G-phase Al<sub>16</sub>Co<sub>7</sub>Ti<sub>6</sub>, neutral cobalt antisite on the titanium site (Co<sub>Ti</sub>), pure-element reservoirs, 29-atom supercell | r2SCAN meta-GGA | formation energy 0.67 eV